First-principles data

Crystal  Symmetry  Functional  Result
InPdSc₄Zn₂  R3̄m, no. 166  r2SCAN  Sc-3d N(EF) per eV per Sc atom 0.82; Pd-4d N(EF) per eV per Pd atom 0.19; Zn-3d N(EF) per eV per Zn atom 0.013; In-5s N(EF) per eV per In atom 0.008; In-5p N(EF) per eV per In atom 0.23
BaGeRh₂Sn  I4mm, no. 107  r2SCAN  Ba-5d N(EF) per eV per Ba atom 0.20; Rh-4d N(EF) per eV per Rh atom 0.23; Sn-5s N(EF) per eV per Sn atom 0.021; Sn-5p N(EF) per eV per Sn atom 0.29; Ge-4s N(EF) per eV per Ge atom 0.042; Ge-4p N(EF) per eV per Ge atom 0.15
CaLa₁₅Y₄  P4/mmm, no. 123  r2SCAN  Ca-3d N(EF) per eV per Ca atom 0.33; La-5d N(EF) per eV per La atom 0.63; La-4f N(EF) per eV per La atom 0.071; Y-4d N(EF) per eV per Y atom 0.59
ErPt2Si2  P4/nmm  r2SCAN  Er-5d N(EF) per eV per Er atom 0.60; Pt-5d N(EF) per eV per Pt atom 0.34; Si-3p N(EF) per eV per Si atom 0.31
Rh₂YZn  Fm3̄m, no. 225  r2SCAN  Y-4d N(EF) per eV per Y atom 0.38; Rh-4d N(EF) per eV per Rh atom 0.57; Zn-3d N(EF) per eV per Zn atom 0.007
Al₂Pd₄YZn  R3̄m, no. 166  r2SCAN  Y-4d N(EF) per eV per Y atom 0.90; Pd-4d N(EF) per eV per Pd atom 0.16; Zn-3d N(EF) per eV per Zn atom 0.010; Al-3p N(EF) per eV per Al atom 0.45
Pd₈TaZn₂  C2/m, no. 12  r2SCAN  Ta-5d N(EF) per eV per Ta atom 1.17; Pd-4d N(EF) per eV per Pd atom 0.33; Zn-3d N(EF) per eV per Zn atom 0.011
As₂AuGd  Pnma, no. 62  r2SCAN  Gd-5d N(EF) per eV per Gd atom 0.073; Gd-4f N(EF) per eV per Gd atom 0.021; Au-5d N(EF) per eV per Au atom 0.033; As-4s N(EF) per eV per As atom 0.010; As-4p N(EF) per eV per As atom 0.12
Ge₃La₂O₂Sc₄  I4/mmm, no. 139  r2SCAN  La-5d N(EF) per eV per La atom 0.37; La-4f N(EF) per eV per La atom 0.065; Sc-3d N(EF) per eV per Sc atom 0.50; Ge-4s N(EF) per eV per Ge atom 0.004; Ge-4p N(EF) per eV per Ge atom 0.13; O-2p N(EF) per eV per O atom 0.024
BaSn3  R-3m  r2SCAN  Ba-5d N(EF) per eV per Ba atom 0.45; Sn-5s N(EF) per eV per Sn atom 0.059; Sn-5p N(EF) per eV per Sn atom 0.43
AlNb₄Ta  C2/m, no. 12  r2SCAN  Ta-5d N(EF) per eV per Ta atom 0.56; Nb-4d N(EF) per eV per Nb atom 0.76; Al-3p N(EF) per eV per Al atom 0.31
Ga₃LaPt₄Sr₂  P4̄m2, no. 115  r2SCAN  Sr-4d N(EF) per eV per Sr atom 0.52; La-5d N(EF) per eV per La atom 1.05; La-4f N(EF) per eV per La atom 0.082; Pt-5d N(EF) per eV per Pt atom 0.32; Ga-4s N(EF) per eV per Ga atom 0.042; Ga-4p N(EF) per eV per Ga atom 0.65
Cu₈Mg₃Zn  R3m, no. 160  r2SCAN  Cu-3d N(EF) per eV per Cu atom 0.099; Zn-3d N(EF) per eV per Zn atom 0.005
GeSc₅Te₅  C2/m, no. 12  r2SCAN+rVV10  Sc-3d N(EF) per eV per Sc atom 0.50; Ge-4s N(EF) per eV per Ge atom 0.001; Ge-4p N(EF) per eV per Ge atom 0.059; Te-5s N(EF) per eV per Te atom 0.001; Te-5p N(EF) per eV per Te atom 0.039
AuPt₃Si₄Y₂  P4̄m2, no. 115  r2SCAN  Y-4d N(EF) per eV per Y atom 0.56; Pt-5d N(EF) per eV per Pt atom 0.20; Au-5d N(EF) per eV per Au atom 0.13; Si-3p N(EF) per eV per Si atom 0.29
Ag₄CuGa₂  Cmmm, no. 65  r2SCAN  Cu-3d N(EF) per eV per Cu atom 0.074; Ag-4d N(EF) per eV per Ag atom 0.055; Ga-4s N(EF) per eV per Ga atom 0.085; Ga-4p N(EF) per eV per Ga atom 0.44
Ti2Ga3Al  Cmmm  r2SCAN  Ti-3d N(EF) per eV per Ti atom 0.76; Ga-4s N(EF) per eV per Ga atom 0.025; Ga-4p N(EF) per eV per Ga atom 0.10; Al-3p N(EF) per eV per Al atom 0.12
MgNi₄Rh  F4̄3m, no. 216  r2SCAN  Ni-3d N(EF) per eV per Ni atom 1.31; Rh-4d N(EF) per eV per Rh atom 1.67
Ga₉La₂Ru₅  I4/mmm, no. 139  r2SCAN  La-5d N(EF) per eV per La atom 0.19; La-4f N(EF) per eV per La atom 0.037; Ru-4d N(EF) per eV per Ru atom 0.46; Ga-4s N(EF) per eV per Ga atom 0.015; Ga-4p N(EF) per eV per Ga atom 0.11
IrRhTi₄  P4/mmm, no. 123  r2SCAN  Ti-3d N(EF) per eV per Ti atom 0.39; Rh-4d N(EF) per eV per Rh atom 0.15; Ir-5d N(EF) per eV per Ir atom 0.11
BaPtBiSb  Cmcm  r2SCAN+rVV10  Ba-5d N(EF) per eV per Ba atom 0.22; Pt-5d N(EF) per eV per Pt atom 0.24; Bi-6s N(EF) per eV per Bi atom 0.030; Bi-6p N(EF) per eV per Bi atom 0.42; Sb-5s N(EF) per eV per Sb atom 0.066; Sb-5p N(EF) per eV per Sb atom 0.31
N₂ScTi  R3̄m, no. 166  r2SCAN  Sc-3d N(EF) per eV per Sc atom 0.25; Ti-3d N(EF) per eV per Ti atom 0.84; N-2p N(EF) per eV per N atom 0.091
Cu₄Si₄Ti₃  Immm, no. 71  r2SCAN  Ti-3d N(EF) per eV per Ti atom 1.12; Cu-3d N(EF) per eV per Cu atom 0.084; Si-3p N(EF) per eV per Si atom 0.12
Nb₂Pd  Fmmm, no. 69  r2SCAN  Nb-4d N(EF) per eV per Nb atom 0.73; Pd-4d N(EF) per eV per Pd atom 0.23